Calculated properties

| crystal | theory | remark | result | experiment |
|---|---|---|---|---|
| ZrN (100) contact to ML SnSe | r²SCAN+rVV10 with HSE06 band edges | the sheet didn't stay whole; this method failed a lab check: a barrier's change between two contacts, against spectra | n-type barrier height 0.234 eV; p-type barrier height 1.311 eV | - |
| Mo2N (101) [I4_1/amd]/GaSe (0001) [P6_3/mmc] Schottky contact | r²SCAN+rVV10 with HSE06 band edges | this method failed a lab check: a barrier's change between two metals on one substrate | n-type barrier height 1.48 eV; p-type barrier height 0.31 eV | - |
| P4/mmm TiAl(110) on F-43m AlP(110) | r²SCAN+rVV10 with HSE06 band edges | this method failed a lab check: a barrier's change between two metals on one substrate | n-type barrier height 0.57 eV; p-type barrier height 1.69 eV | - |
| Fm-3m YB12(100) on P4/nmm WO3(001) | r²SCAN+rVV10 with HSE06 band edges | this method failed a lab check: a barrier's change between two metals on one substrate | n-type barrier height -0.92 eV; p-type barrier height 2.58 eV | - |
| 6H-SiC (000-1) contacted by Nb6C5 | r²SCAN with HSE06 band edges | this method failed its lab check | n-type barrier height 0.37 eV; p-type barrier height 2.54 eV | - |
| corundum-type Al2O3 (11−20)/In (101) interface | r²SCAN+rVV10 with HSE06 band edges | - | n-type barrier height 2.93 eV | - |
| a-Y0.8Sr0.2O1.02N0.25/GaN insulator-semiconductor interface | r²SCAN with hybrid band edges | a learned potential made the glass; this method failed a lab check: barrier for electrons | ΔE_c (Y0.8Sr0.2O1.02N0.25 relative to GaN) 0.687 eV | - |
| CoGa (111) [Pm-3m]/InSe (0001) [P-6m2] Schottky contact | r²SCAN+rVV10 with HSE06 band edges | this method failed a lab check: a barrier's change between two metals on one substrate | n-type barrier height 0.03 eV; p-type barrier height 1.07 eV | - |
| ZrNi3 on diamond(001) | r²SCAN with HSE06 band edges | this method failed its lab check | n-type barrier height 4.18 eV; p-type barrier height 1.12 eV | - |
| a-Nb0.6Ge0.4O2.3/Si insulator-semiconductor interface | r²SCAN with hybrid band edges | a learned potential made the glass; this method failed its lab check | ΔE_c (Nb0.6Ge0.4O2.3 relative to Si) 1.061 eV; ΔE_v (hole barrier) 4.006 eV | - |
| In (001) [I4/mmm]/BaS3 (001) [P-42_1m] Schottky contact | r²SCAN+rVV10 with HSE06 band edges | this method failed a lab check: a barrier's change between two metals on one substrate | n-type barrier height 0.76 eV; p-type barrier height 1.69 eV | - |
| CdTe (001) contacted by La4Rh3 | r²SCAN with HSE06 band edges | this method failed its lab check | n-type barrier height -0.29 eV; p-type barrier height 1.53 eV | - |
| Pd3Sn (110) [Pm-3m]/Sr3GeO (100) [Pnma] Schottky contact | r²SCAN+rVV10 with HSE06 band edges | this method failed a lab check: a barrier's change between two metals on one substrate | n-type barrier height 0.75 eV; p-type barrier height -0.10 eV | - |
| Si (001) contacted by Ni3Si, with N segregation | r²SCAN with HSE06 band edges | this method failed its lab check | n-type barrier height 0.62 eV; p-type barrier height 0.50 eV | - |
| NiAl (110) [Pm-3m]/GaP (110) [F-43m] Schottky contact | r²SCAN+rVV10 with HSE06 band edges | this method failed a lab check: a barrier's change between two metals on one substrate | n-type barrier height 0.91 eV; p-type barrier height 1.30 eV | - |
| Fe (110) [Im-3m]/Ba4As2O (001) [I4/mmm] Schottky contact | r²SCAN+rVV10 with HSE06 band edges | this method failed a lab check: a barrier's change between two metals on one substrate | n-type barrier height -0.10 eV; p-type barrier height 1.23 eV | - |
| 4H-SiC (000-1) contacted by CrP2 | r²SCAN with HSE06 band edges | this method failed its lab check | n-type barrier height 1.36 eV; p-type barrier height 1.78 eV | - |
| 3C-SiC (110) contacted by Ti | r²SCAN with HSE06 band edges | this method failed its lab check | n-type barrier height 0.15 eV; p-type barrier height 2.07 eV | Ti on SiC (3C): Schottky barrier for electrons = 0.53 eV (n-type, as-deposited contact); Ti on SiC (4H): Schottky barrier for holes = 2.07 eV (1.2e+16 carriers per cm³, 300 K, p-type, C-V) |
| In (001) [I4/mmm]/Ga3PO7 (11-20) [R3m] Schottky contact | r²SCAN+rVV10 with HSE06 band edges | this method failed a lab check: a barrier's change between two metals on one substrate | n-type barrier height 1.64 eV; p-type barrier height 3.83 eV | - |
| CdZnTe2 (001) contacted by Lu | r²SCAN with HSE06 band edges | this method failed a lab check: a barrier's change between two contacts on one III–V crystal; this method failed a lab check: a barrier's change between two nitrides or other such compounds on Si or Ge | n-type barrier height 0.28 eV; p-type barrier height 1.20 eV | - |
| VRh3 (100) [Pm-3m]/GdTaO4 (001) [P2/c] Schottky contact | r²SCAN+rVV10 with HSE06 band edges | this method failed a lab check: a barrier's change between two metals on one substrate; 4f levels left out | n-type barrier height 1.78 eV; p-type barrier height 3.82 eV | - |
| Si (111) contacted by NiSi2, with P segregation | r²SCAN with HSE06 band edges | this method failed its lab check | n-type barrier height 0.15 eV; p-type barrier height 0.97 eV | - |
| InP (110) contacted by ZrN | r²SCAN with HSE06 band edges | this method failed a lab check: a barrier's change between two contacts on one III–V crystal; this method failed a lab check: a barrier's change between two nitrides or other such compounds on Si or Ge | n-type barrier height 0.27 eV; p-type barrier height 1.07 eV | - |
| Cmcm SrSn(010) on Ia-3 Sc2O3(110) | r²SCAN+rVV10 with HSE06 band edges | this method failed a lab check: a barrier's change between two metals on one substrate | n-type barrier height 1.06 eV; p-type barrier height 4.62 eV | - |